{"formula": "Na₂LiIrCl₆", "sg": "R3", "case": "Cd_Na (site 1 of 2), 1-in-8 replacement", "xc": "GGA-PBEsol", "net spin moment of the cell [μB]": 1, "largest spin moment on one atom [μB]": 0.253}
{"formula": "ordered Mg₀.₇₅Zn₀.₂₅Se", "sg": "P4̄3m", "case": "Sb_Se, 1-in-16 replacement", "xc": "r²SCAN", "substitution energy [eV]": 3.5}
{"formula": "Ir₂ZnGa", "sg": "P4/mmm", "xc": "MACE-MPA-0 (machine-learned potential)", "shear modulus (Hill average) [GPa]": 85.13, "Young's modulus (Hill average) [GPa]": 227.0, "elastic constant C11 [GPa]": 322.7, "elastic constant C12 [GPa]": 186.8, "elastic constant C13 [GPa]": 183.2, "elastic constant C33 [GPa]": 293.0}
{"formula": "Li₂CuRhO₄", "sg": "P2/m", "case": "Al_Cu, 1-in-4 replacement", "xc": "GGA-PBEsol", "remark": "doubtful", "substitution energy [eV]": -6.0}
{"formula": "BaSrSi", "sg": "F4̄3m", "xc": "MACE-MPA-0+D3(BJ) (machine-learned potential)", "formation energy [eV per atom]": -0.3}
{"formula": "IrCu", "sg": "C2/m", "case": "(010) surface, 8.0 Å film", "xc": "vdW-DF", "work function [eV]": 4.6}
{"formula": "Sc₃C₂Sb", "sg": "P6₃/mmc", "case": "Va_C⁰, periodic cell with 36 atoms", "xc": "HSE", "density of states within about 0.4 eV of the Fermi level [states/eV per atom]": 0.264}
{"formula": "anti-CdI2-type Ti2O", "sg": "P-3m1", "case": "F substituting for O, 1 in 9", "xc": "GFN1-xTB (tight binding)", "density of states within about 0.4 eV of the Fermi level [states/eV per atom]": 2.882}